At the DFT (PBEsol) level, the (100) surface of HfZrN2 [Pmmn] (9.4 Å film) shows a surface energy of 2.81 J/m².

According to DFT (r2SCAN), the (111) surface of NiSi2 [Fm-3m] (15.7 Å film) (remark: doubtful: it includes the strain energy of another functional's geometry) has a surface energy of 1.15 J/m².

According to DFT (PBE), a (11$\bar{2}$0)-oriented AlB2-type YSi$_{2}$ surface (4.1 Å thin film) (remark: doubtful: it includes the strain energy of another functional's geometry) has a surface energy of 0.88 J/m².

According to DFT (LDA), a (010)-oriented orthorhombic TaW$_{3}$Si$_{8}$ surface [Cmmm] (11.8 Å thin film) (remark: doubtful: it includes the strain energy of another functional's geometry) has a surface energy of 2.74 J/m².

At the DFT (r2SCAN) level, the (110) surface of PbBi [P4/mmm] (10.0 Å film) shows a surface energy of 0.34 J/m².

According to DFT (PBEsol), a (11$\bar{2}$0)-oriented rhombohedral TlBiTe$_{2}$ surface [R$\bar{3}$m] (4.5 Å thin film) has a surface energy of 0.27 J/m².

According to DFT (PBEsol), a (11$\bar{2}$0)-oriented hexagonal TiMoN$_{2}$ surface [P$\bar{6}$m2] (8.7 Å thin film) (remark: doubtful: it includes the strain energy of another functional's geometry) has a surface energy of 2.35 J/m².

At the DFT (PBE) level, a (001)-oriented monoclinic LaLuO$_{3}$ surface [P2$_{1}$/m] (13.3 Å thin film) shows a surface energy of 1.57 J/m².

According to MACE-MPA-0 (machine-learned potential), a (11$\bar{2}$0)-oriented trigonal MnFeNi surface [P3m1] (4.9 Å thin film) has a surface energy of 2.41 J/m².

According to DFT (PBE), a (10$\bar{1}$0)-oriented trigonal ordered Hf$_{0.5}$Ti$_{0.5}$N surface [P$\bar{3}$m1] (8.0 Å thin film) has a surface energy of 1.63 J/m².

According to DFT (r2SCAN), a (100)-oriented monoclinic Sc$_{2}$In$_{2}$AlN$_{5}$ surface [C2/m] (18.3 Å thin film) has a surface energy of 2.78 J/m².

At the SevenNet-0+D3(BJ) (machine-learned potential) level, a (110)-oriented orthorhombic SiCO$_{4}$ surface [C222$_{1}$] (9.0 Å thin film) shows a surface energy of 0.05 J/m².